Simulation summary

MACE-MPA-0+D3(BJ) (machine-learned potential) run on As1 Se2 in No. 12, two-dimensional (2D) nanosheet, 1-layer slab finished: formation energy per atom = 0.02 eV/atom
r2SCAN+rVV10 run on ordered Sn0.25Ge0.75 in No. 10 (remark: doubtful: it includes the strain energy of another functional's geometry) finished: formation energy per atom = 0.07 eV/atom
r2SCAN meta-GGA run on LaZnSi in I41md finished: formation energy per atom = -0.71 eV/atom
DFT-LDA run on ordered ZrSe0.5S0.5 in No. 7 (remark: doubtful: it includes the strain energy of another functional's geometry) finished: formation energy per atom = -1.74 eV/atom
PET-OMat-S (machine-learned potential) run on ordered Cs0.5Li0.5I in No. 71 finished: formation energy per atom = -1.50 eV/atom
r2SCAN+D3(BJ) run on S2 Sb2 Te1 in No. 166, two-dimensional (2D) nanosheet, 1-layer slab finished: formation energy per atom = -0.13 eV/atom
vdW-DF3-opt2 run on P2 Rh1 Ru1 Sr1 in No. 119 (remark: doubtful: it includes the strain energy of another functional's geometry) finished: formation energy per atom = -0.97 eV/atom
DFT-LDA run on Al1 Ge2 Sb1 in No. 122 finished: formation energy per atom = 0.05 eV/atom
r2SCAN meta-GGA run on Co2Zr3Ge4 in C2/m finished: formation energy per atom = -0.62 eV/atom
r2SCAN+D3(BJ) run on C2 Nb4 Sn1 Zn1 in No. 187 finished: formation energy per atom = -0.48 eV/atom
LAK run on Ag1 K2 Li3 O8 V2 in No. 81 (remark: doubtful: it includes the strain energy of another functional's geometry) finished: formation energy per atom = -2.33 eV/atom
PET-OMat-S (machine-learned potential) run on NiAgCu3 in R3m finished: formation energy per atom = 0.12 eV/atom
vdW-DF2 run on Si1 Te4 Tl2 Zn1 in No. 121 (remark: doubtful: it includes the strain energy of another functional's geometry) finished: formation energy per atom = -0.25 eV/atom
DFT (PBEsol) run on Co1 Ir1 Nb1 in No. 194 finished: formation energy per atom = -0.44 eV/atom
DFT (PBEsol) run on Ga1 Mg4 Sn3 Sr4 in No. 6 finished: formation energy per atom = -0.54 eV/atom
rVV10 run on Sc2Bi2Sb2Te9 in Cm, sheet, 1 layer finished: formation energy per atom = -0.42 eV/atom
DFT-LDA run on NiAu4Ag in P4/mmm (remark: doubtful: it includes the strain energy of another functional's geometry) finished: formation energy per atom = 0.03 eV/atom
HSE06 hybrid DFT run on Al3 Pd1 Sr1 in No. 107 (remark: doubtful: it includes the strain energy of another functional's geometry) finished: formation energy per atom = -0.59 eV/atom
r2SCAN+D3(BJ) run on Ga1 Ge1 Te3 in No. 162 finished: formation energy per atom = -0.16 eV/atom
revTPSS run on Ir4 S1 Sb4 Se3 in No. 146 (remark: doubtful: it includes the strain energy of another functional's geometry) finished: formation energy per atom = -0.44 eV/atom
TPSS run on Mg2 Ni1 O1 S3 in No. 38 (remark: doubtful: it includes the strain energy of another functional's geometry) finished: formation energy per atom = -1.09 eV/atom
MACE-MPA-0 (machine-learned potential) run on Cr4 Ru1 in No. 87 finished: formation energy per atom = 0.09 eV/atom
optB88-vdW run on In3 Mg2 Pd2 in No. 12 (remark: doubtful: it includes the strain energy of another functional's geometry) finished: formation energy per atom = -0.38 eV/atom
r2SCAN meta-GGA run on Mo6 Nb1 Ta2 W3 in No. 71 finished: formation energy per atom = -0.13 eV/atom
MS0 run on Cr4 Mo1 in No. 87 (remark: doubtful: it includes the strain energy of another functional's geometry) finished: formation energy per atom = 0.23 eV/atom
r2SCAN meta-GGA run on LaAlTa2O8 in Cm finished: formation energy per atom = -3.26 eV/atom
r2SCAN meta-GGA run on Cr1 Fe1 V1 in No. 129 (remark: doubtful: it includes the strain energy of another functional's geometry) finished: formation energy per atom = 0.04 eV/atom
DFT (PBEsol) run on Rh2In3 in P-3m1 finished: formation energy per atom = -0.37 eV/atom
r2SCAN meta-GGA run on Ca3 Nb1 O8 V1 in No. 8 finished: formation energy per atom = -3.12 eV/atom
HSE06 hybrid DFT run on Ba3 I2 Si1 in No. 70 finished: formation energy per atom = -1.32 eV/atom
r2SCAN+SOC run on Ag2 Cu1 Li3 in No. 38 (remark: doubtful: it includes the strain energy of another functional's geometry) finished: formation energy per atom = -0.06 eV/atom
WC run on Ba2CaCu2ZnO6 in P4/mmm finished: formation energy per atom = -1.91 eV/atom